Calculated properties

- layered LiRhO2 [R-3m]: PBEsol G_Hill 51.35 GPa, Hill Young's modulus E_H 136.4 GPa, elastic stiffness c11 261.1 GPa, elastic stiffness c12 122.8 GPa, elastic stiffness c13 76.82 GPa
- palladium nickel silicide PdNiSi4 [P4/mmm]: MACE-MPA-0 (machine-learned potential) G_Hill 22.35 GPa, Hill Young's modulus E_H 63.64 GPa, elastic stiffness c11 175.4 GPa, elastic stiffness c12 113.0 GPa, elastic stiffness c13 121.7 GPa, elastic stiffness c33 188.3 GPa